Computed values

tetragonal AuAlO₂ (space group I-4m2, No. 119) by HSE06 => volume 14 Å³/atom
orthorhombic SrMgSi (space group Pnma, No. 62) by r²SCAN => volume 25 Å³/atom
α-NaOH (space group Cmcm, No. 63) by r²SCAN => energy of formation -1.4 eV/atom; vs measured: formation enthalpy -425.61 kJ/mol (298.15 K)
monoclinic Li₂Fe₃RuO₈ (space group Cc, No. 9) by r2SCAN+U => volume 10 Å³/atom
tetragonal Cs₂VBr₆ (space group I4/mmm, No. 139), bands: r2scan by constrained RPA (on r2SCAN's bands without spin) => repulsion U in the frontier d bands by constrained RPA 3.3 eV, Hund's coupling J in the frontier d bands by constrained RPA 0.40 eV, ratio U/W of the frontier d bands by constrained RPA 10.24, ratio of the cost of moving an electron between two ions to its orbitals' spread by hopping 7.63
monoclinic LaScS₄ (space group P2₁, No. 4) by r2SCAN+rVV10 => energy of formation -1.9 eV/atom
K2CoH7 (space group Pmmn), no spin by r²SCAN => energy of formation -0.2 eV/atom
cubic Cu₂ZnO₄ (space group Fd-3m, No. 227) by r²SCAN => calculated band gap 0.3 eV
monoclinic NaP (space group P2₁/c, No. 14) by HSE06 => calculated band gap 1.6 eV
tetragonal YAsS (space group P4/nmm, No. 129) by r²SCAN => volume 21 Å³/atom
CaIr (space group Pm-3m) by r²SCAN => energy of formation -0.1 eV/atom
hexagonal ScOsSi (space group P-62m, No. 189) by GGA-PBE => net moment 0.0 μB/atom
KVS2 (space group R-3m) by r²SCAN => volume 21 Å³/atom
zinc-blende MgSe (space group F-43m) by GGA-PBEsol => net moment 0.0 μB/atom
triclinic Zn₂Hf₃Ta₂O₁₃ (space group P1, No. 1), spin-unpolarized by HSE06 => calculated least direct gap 4.92 eV, density 9.26 g/cm³
tetragonal RhAsO₄ (space group I4₁md, No. 109) by HSE06 => calculated least direct gap 1.81 eV
K2ZnF4 (space group I-42m) by r2SCAN+U => calculated band gap 5.3 eV
tetragonal FeOs₂O₆ (space group P4₂/mnm, No. 136) by r2SCAN+U => shear modulus 86.8 GPa, Young's modulus 233 GPa
ScPd2Hg (space group Fm-3m) by r²SCAN => density 10.97 g/cm³, cohesive energy 3.86 eV/atom, states at Fermi level 0.58 per eV per atom
Ni2PtZn5 (space group I4/mmm) by r²SCAN => volume 13 Å³/atom
Zr3Os3SiB2 (space group P-62m) by r²SCAN => volume 14 Å³/atom
rhombohedral Pb₂Al₃I₁₃ (space group R32, No. 155) by GGA-PBE => net moment 0.0 μB/atom
trigonal Ba₅Co₂Nb₂O₁₄ (space group P-3m1, No. 164) by r2SCAN+U => largest atomic moment 2.92 μB, magnetisation 0.00 T, lead of parallel spins over the best other order -15 meV per magnetic atom
BaLu2CdO5 (space group Cmcm) by r²SCAN => calculated band gap 3.3 eV